{"formula": "Si2SnGe", "sg": "Pm", "xc": "PBEsol", "ΔE_mix vs. Pm SiGe and Pm SiSn [meV atom⁻¹]": -3.232}
{"formula": "Ga4AlAs4Sb", "sg": "Imm2", "case": "(100) surface, 8.3 Å film", "xc": "PBE", "ionization potential [eV]": 4.75}
{"formula": "Sb4S3Se3", "sg": "Pm", "case": "ultrathin sheet, 1 layer", "xc": "PBE+D3(BJ)", "E_f [eV per atom]": -0.19}
{"formula": "NiPS3", "sg": "C2/m", "case": "neutral Ni-on-S antisite defect (NiS) (site 2 of 2), 30-atom cell, from the pure elements", "xc": "r2SCAN+rVV10", "formation energy E_f [eV]": 1.99}